Computed values

DFT (PBEsol) gives SrN6 in P21/m a threshold energy for strong absorption (10 per micrometer) of 4.293 eV, a spectral reflectance at 589 nm of 13.60 %, a real part of the complex refractive index at 589 nm of 2.168, a k (589 nm) of 0.000, a real part of the complex refractive index at 193 nm of 0.554 and a k (193 nm) of 1.746.
HSE06 hybrid DFT gives chalcopyrite MgSiAs2 in I-42d a threshold energy for strong absorption (10 per micrometer) of 3.015 eV, a spectral reflectance at 589 nm of 27.13 %, a real part of the complex refractive index at 589 nm of 3.174, a k (589 nm) of 0.001, a real part of the complex refractive index at 193 nm of 1.845 and a k (193 nm) of 2.544.
HSE06 hybrid DFT predicts that Bi3GaS3Te3 in Pm (biaxially strained by +2.4% in the (001) plane) has a threshold energy for strong absorption (10 per micrometer) of 2.059 eV, a spectral reflectance at 589 nm of 43.01 %, a real part of the complex refractive index at 589 nm of 4.751, a k (589 nm) of 0.523, a real part of the complex refractive index at 193 nm of 0.930 and a k (193 nm) of 1.751.
GW (G0W0 from r2SCAN) predicts that Sr3ZnO4 (strontium zinc oxide) in Amm2 has a threshold energy for strong absorption (10 per micrometer) of 4.435 eV, a spectral reflectance at 589 nm of 8.383 %, a real part of the complex refractive index at 589 nm of 1.815, a k (589 nm) of 0.000, a real part of the complex refractive index at 193 nm of 2.104 and a k (193 nm) of 0.328.
HSE06 hybrid DFT gives InSe (indium selenide) in Pnnm a threshold energy for strong absorption (10 per micrometer) of 2.119 eV, a spectral reflectance at 589 nm of 41.16 %, a real part of the complex refractive index at 589 nm of 4.538, a k (589 nm) of 0.424, a real part of the complex refractive index at 193 nm of 1.527 and a k (193 nm) of 2.241.
AM05 gives ThRhAs (thorium rhodium arsenide) in F-43m a threshold energy for strong absorption (10 per micrometer) of 1.238 eV, a spectral reflectance at 589 nm of 34.51 %, a real part of the complex refractive index at 589 nm of 3.070, a k (589 nm) of 1.478, a real part of the complex refractive index at 193 nm of 1.702 and a k (193 nm) of 2.827.
r2SCAN+D3(BJ) predicts that Ga5H9 (gallium hydride) in I4mm has a threshold energy for strong absorption (10 per micrometer) of 3.297 eV, a spectral reflectance at 589 nm of 14.62 %, a real part of the complex refractive index at 589 nm of 2.238, a k (589 nm) of 0.000, a real part of the complex refractive index at 193 nm of 1.618 and a k (193 nm) of 1.253.
r2SCAN meta-GGA gives MgTe (magnesium telluride) in P4_2/mnm ([100] axis strained uniaxially by +0.5%) a threshold energy for strong absorption (10 per micrometer) of 3.887 eV, a spectral reflectance at 589 nm of 16.84 %, a real part of the complex refractive index at 589 nm of 2.392, a k (589 nm) of 0.000, a real part of the complex refractive index at 193 nm of 1.783 and a k (193 nm) of 2.230.